Calculated properties

Task: estimate the PBEsol on HSE06 geometries result for a complex of a C-on-Si antisite and P replacing Si in 4H-SiC (4H, q = 0, S = 1/2, Si(k)–Si(k) sites, approx. C1 symmetry) (remark: this charge is never the stable one).
Answer: sum of C atomic spin populations 0.69 electrons, sum of P atomic spin populations 0.01 electrons and sum of Si atomic spin populations 0.31 electrons